Calculated properties

When Ti segregated at the Σ9 (114)[1-10] symmetric tilt grain boundary in fcc Rh (solute at the Rh site with the most free volume, 1 atom per 1.23 nm²) is calculated with DFT (r2SCAN) (remark: this method missed its lab check), the segregation energy from a substitutional site in bulk Rh (negative if bound) is -0.30 eV.